Computed values

Experiment gives LaOs2 (P63/mmc) a = 5.419, c = 9.083 Å (MgZn2 type (C14)). Within rVV10, hexagonal Laves phase LaOs₂ is found to have a cell parameter a of 5.436 Å and a c-axis lattice parameter of 9.383 Å. Experimentally, CaMg2 (P63/mmc) has a formation enthalpy of -40.2 kJ/mol (Laves phase, 298 K, Sn solution calorimetry). Within RPBE, CaMg₂ in P6₃/mmc is found to have a heat of formation of -0.1 eV/atom.